[rev-vdW-DF2] SiI(ads) on Si-precovered Mo(110) with an Si areal density of 16.9 × 10^14 cm⁻², periodic surface cell of 1.12 square nanometres (remark: this method missed its lab check on clean surfaces; the surface itself rearranges): formation energy (against SiH4(g), HI(g) and H2(g)) = -1.23 eV, change in adsorption energy from the clean surface (positive if weaker) = 1.29 eV
[optB88-vdW//rev-vdW-DF2] BBB adsorbed on Ru(10-15) (remark: the same calculation in rev-vdW-DF2 missed its lab check): formation energy (against BH3(g) and H2(g)) = -4.39 eV